- hexagonal In₄Se₃S in P6₃mc, No. 186: r2SCAN+D3(BJ) cell length a 3.985 Å, length of lattice vector c 33.51 Å
- hexagonal ditungsten nitride in P6₃/mmc, No. 194, substitutional oxygen impurity at the nitrogen site, 1/8 substitution: r2SCAN cell length a 2.855 Å, length of lattice vector c 10.31 Å, average distance from the dopant site to its 6 nearest neighbors 2.216 Å, ΔV/V (per-atom volumes) 0.137 %